Simulation summary

In2GaP3 (space group Immm), on the lattice of In2GaAs3
functional: DFT (r2SCAN)
mean NN distance: 2.739 Å
mean bond length between the P site and its 6 nearest neighbours: 2.789 Å